Computed values

At the r2SCAN meta-GGA level, a recoiling B atom in boron nitride (BN) (F-43m, #216) (117 eV PKA bonded to 4 N, 184-atom supercell, 0 K, recoil along [-1 1 0.2], 43° from the direction to a bonded neighbor, impact parameter 0.3 Å relative to the B atom 2.5 Å ahead, single trajectory) (remark: not checked against measurements) shows a highest potential energy of any trajectory frame, referenced to the ideal crystal of 85.90 eV. At the HSE06 ΔSCF on r²SCAN+rVV10 geometries level, an N atom (bonded to N and C, and to Zr of the surface) of intact adsorbed benzotriazole on clean monoclinic ZrO2(-111) surface (surface coverage 0.75 nm⁻²) (remark: its lab check passed, but had no case like this; less sure, as electrons probably drifted into a level that the hole pulls down) shows a N 1s core-level binding energy (CLBE, from the surface's pre-adsorption vacuum level, aligned to one measured peak) of 406.03 eV. At the r2SCAN meta-GGA level, a Ti dopant on a Mg site neighboring a vacant Mg site in B1 magnesia (charge 0, atom: O with 1 Ti at 1.89 Å and 4 Mg at 2.05 to 2.25 Å, 1.9 Å from the defect) shows an O Bader charge q (ground state) of -1.42 e and a change in O Bader charge relative to the perfect crystal of 0.25 e. At the r2SCAN meta-GGA level, a F dopant on a P site in Al3GaP4 (P-43m, #215) (ordered phase of the alloy) shows a Bader charge of the F atom in charge state +2 of -0.96 e and a Bader charge of the F atom in charge state 0 of -1.00 e.